{"compound": "Cs2CaYBr6", "space_group": "R3m", "method": "r2SCAN meta-GGA", "density ρ [g/cm3]": 3.92, "formation energy with respect to competing phases [meV per atom]": 41, "atomisation energy per atom [eV/atom]": 3.66}